{"compound": "Ti3Co2Zn", "space_group": "P4/mmm", "method": "DFT (r2SCAN)", "lightness (L*)": 74, "CIELAB red-green coordinate a*": 2, "yellowness (b*)": -3, "C*": 4}
{"compound": "Nb2Mo8Ga", "space_group": "C2/m", "method": "DFT (r2SCAN)", "lightness (L*)": 83, "CIELAB red-green coordinate a*": 1, "yellowness (b*)": 3, "C*": 3}
{"compound": "Ce2Sc2Si2C", "space_group": "I4/mmm", "method": "DFT (r2SCAN)", "lightness (L*)": 71, "CIELAB red-green coordinate a*": 1, "yellowness (b*)": -1, "C*": 2}
{"compound": "Zr2Ni12P7", "space_group": "P-6", "method": "DFT (r2SCAN)", "lightness (L*)": 73, "CIELAB red-green coordinate a*": 1, "yellowness (b*)": 4, "C*": 4}
{"compound": "L10 MnGa", "method": "DFT (r2SCAN)", "lightness (L*)": 74, "CIELAB red-green coordinate a*": 2, "yellowness (b*)": 0.00, "C*": 2}
{"compound": "YCuGa2", "space_group": "Cmcm", "method": "DFT (r2SCAN)", "lightness (L*)": 80, "CIELAB red-green coordinate a*": -3, "yellowness (b*)": 6, "C*": 6}
{"compound": "Y4BSeS2", "space_group": "I-4m2", "method": "DFT (r2SCAN)", "lightness (L*)": 62, "CIELAB red-green coordinate a*": 0.00, "yellowness (b*)": 4, "C*": 4}
{"compound": "NbV3Mn4", "space_group": "Pmmm", "method": "DFT (r2SCAN)", "lightness (L*)": 75, "CIELAB red-green coordinate a*": 2, "yellowness (b*)": -2, "C*": 3}
{"compound": "In2AsSe", "space_group": "P4/mmm", "method": "DFT (r2SCAN)", "lightness (L*)": 71, "CIELAB red-green coordinate a*": 1, "yellowness (b*)": -10, "C*": 10}
{"compound": "Ti3MnCo4", "space_group": "R-3m", "method": "DFT (r2SCAN)", "lightness (L*)": 78, "CIELAB red-green coordinate a*": -1, "yellowness (b*)": -2, "C*": 3}
{"compound": "CaCu4As2", "space_group": "P42/mnm", "method": "DFT (r2SCAN)", "lightness (L*)": 77, "CIELAB red-green coordinate a*": -2, "yellowness (b*)": 6, "C*": 6}
{"compound": "hafnium(IV) telluride (HfTe2)", "space_group": "P63mc", "method": "r2SCAN+rVV10", "lightness (L*)": 72, "CIELAB red-green coordinate a*": 3, "yellowness (b*)": 28, "C*": 28}
{"compound": "PrCuSn", "space_group": "P63/mmc", "method": "DFT (r2SCAN)", "lightness (L*)": 68, "CIELAB red-green coordinate a*": 6, "yellowness (b*)": 5, "C*": 8}
{"compound": "ScTi2W", "space_group": "P4/mmm", "method": "DFT (r2SCAN)", "lightness (L*)": 77, "CIELAB red-green coordinate a*": 0.00, "yellowness (b*)": 1, "C*": 1}
{"compound": "Y2Pt4CuSb3", "space_group": "P-4m2", "method": "DFT (r2SCAN)", "lightness (L*)": 72, "CIELAB red-green coordinate a*": -1, "yellowness (b*)": 2, "C*": 2}
{"compound": "Ca4CuIn12", "space_group": "Im-3m", "method": "DFT (r2SCAN)", "lightness (L*)": 92, "CIELAB red-green coordinate a*": -1, "yellowness (b*)": 4, "C*": 4}
{"compound": "Mg3In", "space_group": "P63/mmc", "method": "DFT (r2SCAN)", "lightness (L*)": 93, "CIELAB red-green coordinate a*": 0.00, "yellowness (b*)": -2, "C*": 2}
{"compound": "Ti2Pd5", "space_group": "C2/c", "method": "DFT (r2SCAN)", "lightness (L*)": 79, "CIELAB red-green coordinate a*": 2, "yellowness (b*)": -1, "C*": 2}
{"compound": "CaIr2In9", "space_group": "P6/mmm", "method": "DFT (r2SCAN)", "lightness (L*)": 83, "CIELAB red-green coordinate a*": 0.00, "yellowness (b*)": 1, "C*": 1}
{"compound": "Zr5Al", "space_group": "Cm", "method": "DFT (r2SCAN)", "lightness (L*)": 80, "CIELAB red-green coordinate a*": 1, "yellowness (b*)": 1, "C*": 2}
{"compound": "Hf5Ru4Ir", "space_group": "P4/mmm", "method": "DFT (r2SCAN)", "lightness (L*)": 74, "CIELAB red-green coordinate a*": 2, "yellowness (b*)": 3, "C*": 4}
{"compound": "Li2InSn", "space_group": "Pmmn", "method": "DFT (r2SCAN)", "lightness (L*)": 87, "CIELAB red-green coordinate a*": -1, "yellowness (b*)": 1, "C*": 2}
{"compound": "SrZn2Sn2", "space_group": "P4/nmm", "method": "DFT (r2SCAN)", "lightness (L*)": 80, "CIELAB red-green coordinate a*": -1, "yellowness (b*)": -1, "C*": 2}
{"compound": "Y3TaN4", "space_group": "Cmmm", "method": "DFT (r2SCAN)", "lightness (L*)": 65, "CIELAB red-green coordinate a*": 36, "yellowness (b*)": 40, "C*": 54}